Calculated properties

| crystal | method | theoretical smallest direct gap [eV] |
|---|---|---|
| rhombohedral perovskite KNbO₃ | HSE12 | 5.308 |